We ran r²SCAN on Mg2Sb (P4/nmm) and found that its ΔHf is -0.29 eV/atom. We ran r²SCAN on Mg8Pd2Au (C2/m) and found that its ΔHf is -0.43 eV/atom. We ran r²SCAN on Ni3TiS4 (P-43m) and found that its ΔHf is -0.73 eV/atom. When ScCo2AlC (Cmcm) is calculated with r²SCAN, the ΔHf is -0.30 eV/atom. We ran r²SCAN on Pt2CuAu (R-3m) and found that its ΔHf is -0.08 eV/atom. When ScZr2Zn9 (R-3m) is calculated with r²SCAN, the ΔHf is -0.32 eV/atom. We ran r2SCAN+rVV10 on LaGaSe2 (C2) and found that its ΔHf is -1.59 eV/atom. We ran r2SCAN+rVV10 on Cs3Ca2MgCl9 (P-3m1) and found that its ΔHf is -2.58 eV/atom. We ran r2SCAN+rVV10 on Cs3AlSb2 (Ibam) and found that its ΔHf is -0.59 eV/atom. When Ba3NpHf2O9 (P-3m1) is calculated with r²SCAN, the ΔHf is -3.56 eV/atom. When LiSc2TaO6 (R3) is calculated with r²SCAN, the ΔHf is -3.36 eV/atom. We ran r2SCAN+rVV10 on Ba2CuO2I2 (I4/mmm) and found that its ΔHf is -1.96 eV/atom.